Computed values

In2SbTe [P4/mmm] by r²SCAN+rVV10 → formation enthalpy -0.25 eV atom⁻¹
rhombohedral AgGeCl3 [No. 161] by r²SCAN+rVV10 → nearest-neighbour Ge–Cl distance 2.40 Å, nearest-neighbour Ag–Cl distance 2.61 Å
monoclinic SrN2H6Cl2 [No. 12] by r²SCAN+rVV10 → calculated Eg (direct) 5.41 eV
monoclinic VAcRbS4 [No. 11] by r²SCAN+rVV10 → avg. Bader charge (Rb) 0.84 e, avg. Bader charge (Ac) 2.08 e, avg. Bader charge (V) 1.53 e, avg. Bader charge (S) -1.11 e
monoclinic AlCdCuS3 [No. 8] by r²SCAN → second-order elastic constant C46 -7.3 GPa
hexagonal NiK3Cs2As2 [No. 194] by r²SCAN+rVV10 → abs(CQ) for Ni 7.12 MHz, highest-frequency Ni NQR line 3.79 MHz, Vzz(As) -7.48 ×10²¹ V/m², EFG asymmetry parameter η at the As site 0.12, abs(CQ) for As 56.2 MHz, highest-frequency As NQR line 28.2 MHz
monoclinic PuNiMgO6 [No. 15] by HSE06 → maximum absolute local magnetic moment on Pu (atomic-sphere integration) 1.30 Bohr magnetons, maximum absolute local magnetic moment on Ni (atomic-sphere integration) 0.87 Bohr magnetons, maximum absolute local magnetic moment on O (atomic-sphere integration) 0.19 Bohr magnetons
orthorhombic In2AgMgSr [No. 44] by r²SCAN → imaginary part of the interband dielectric function at 0.5 eV 38, imaginary part of the interband dielectric function at 0.75 eV 22, imaginary part of the interband dielectric function at 1 eV 13, imaginary part of the interband dielectric function at 1.25 eV 13, imaginary part of the interband dielectric function at 1.5 eV 18, imaginary part of the interband dielectric function at 2 eV 19
orthorhombic Sn6Au3La2 [No. 63] by r²SCAN → avg. Bader charge (La) 1.52 e, avg. Bader charge (Au) -0.96 e, avg. Bader charge (Sn) -0.03 e
trigonal Cu2CaSrSi2 [No. 164] by r²SCAN → second-order elastic constant C11 121 GPa, second-order elastic constant C12 69.5 GPa, second-order elastic constant C13 35.6 GPa, second-order elastic constant C33 91.1 GPa, second-order elastic constant C44 36.1 GPa, second-order elastic constant C14 2.2 GPa
Y2Sc3Cu2 [C2/m] by r²SCAN → largest sphere-integrated spin magnetisation 0.22 Bohr magnetons
Ba4RuCuZn2 [P-6m2] by r²SCAN+rVV10 → abs(CQ) for Cu 24.6 MHz, highest-frequency Cu NQR line 12.3 MHz